Simulation summary

Pu3Au4Zn2 (C2/m) by r²SCAN => volume 21.5 Å³ per atom
PtIr2V (P4/mmm) by r²SCAN => volume 14.1 Å³ per atom
Sc4InBiN2 (P-6m2) by r²SCAN => volume 17.4 Å³ per atom
Al4Fe (C2/c) by r²SCAN => volume 17.0 Å³ per atom
CuAgF3 (P4/mbm) by r²SCAN => volume 12.1 Å³ per atom
AgV2P3O12 (R-3c) by r²SCAN+U => volume 12.5 Å³ per atom
Cr2YNa3S6 (C2/m) by r²SCAN => volume 19.4 Å³ per atom
BiSr2NaS4 (Imma) by r²SCAN+rVV10 => volume 25.1 Å³ per atom
VFeLaSrO6 (P1) by r²SCAN+U => volume 11.9 Å³ per atom
SnLa4SbS2 (P2/m) by r²SCAN+rVV10 => volume 30.1 Å³ per atom
Ga4Pt2PdSr (R-3m) by r²SCAN => volume 18.6 Å³ per atom
LaRh2GaSn (P4/nmm) by r²SCAN => volume 20.4 Å³ per atom
CsNp2F8 (C2/m) by r²SCAN+U => volume 16.6 Å³ per atom
Zr6Rb8GeBr20 (Fm-3m) by r²SCAN+rVV10 => volume 32.6 Å³ per atom
Ac2SrSe4 (I-42d) by r²SCAN+rVV10 => volume 29.0 Å³ per atom
GdCuPb (P63mc) by r²SCAN => volume 22.8 Å³ per atom